Calculated properties

amorphous In-Ga oxide (In:Ga = 3:1), O atom (bonded to 2 In and 1 Ga; 2.50 Å from the defect) at interstitial H (charge -1; as H on metal; nearest metals In at 1.8 Å, In at 2.3 Å, Ga at 2.4 Å, Ga at 2.6 Å and Ga at 2.9 Å) / HSE06 on r2SCAN geometries (remark: such values missed their lab check; a learned potential made the glass; it may ionize in a larger cell; usually not the lowest form at this charge) / ¹⁷O NMR quadrupolar coupling parameter C_Q 4.67 MHz
beta-Ga2O3 (space group C2/m), Li on Ga's site next to interstitial H, on the Ga site with 4 O neighbours at a mean 1.84 Å, net spin 2 μB at charge +1 and 1 μB at charge 0 / DFT-HSE06 (remark: the carrier changes its orbital on the way; the host also self-traps holes; such barriers missed their lab check, and real ones can be far lower) / E_b,p (classical, CC diagram, q = 0 before capture) 0.00 eV / nonradiative hole capture barrier in the Marcus approximation, charge state 0 before capture 0.00 eV
PbZrO3 (space group Pbam), W on Pb's site, on the 4h site with 8 O neighbours at a mean 2.73 Å, with the pure elements as reservoirs / rev-vdW-DF2 with HSE06 band edges (remark: not checked against measurements) / defect formation energy with E_F halfway between the VBM and CBM 0.00 eV / preferred defect charge q with the electron chemical potential at mid-gap 4 e
Ni2Si (space group Pnma, #62), substitutional Ag impurity at the Ni site (Ag(Ni)), energetically preferred site among the inequivalent ones / DFT-r2SCAN / Ag Bader charge -0.16 e / μ(Ag) 0 Bohr magnetons / relaxation volume 8.2 Å3 / shortest silver-silicon distance 2.48 angstrom / shortest silver-nickel distance 2.59 angstrom